Calculated properties

HSE06 predicts that monoclinic-phase Hf$_{0.5}$Zr$_{0.5}$O$_{2}$ (P21/c) with 6.25% of anion sites occupied by Se (zero pressure, one Hf$_{16}$Zr$_{16}$O$_{60}$Se$_{4}$ SQS) (remark: not checked against measurements) has a calculated electronic band gap (counting any defect levels) of 2.77 eV.
HSE06 on r2SCAN+rVV10 geometries predicts that polar orthorhombic (Pca21) HfO2 with Lu on 6.25% of the cation sites and compensating vacancies on 1.56% of the O sites ((111) film at -2% biaxial strain, one quasi-random Hf30Lu2O63 cell, uniform polarization reversal with the polar and spacer layers swapping roles) has a calculated electronic band gap (at the transition state) of 5.39 eV.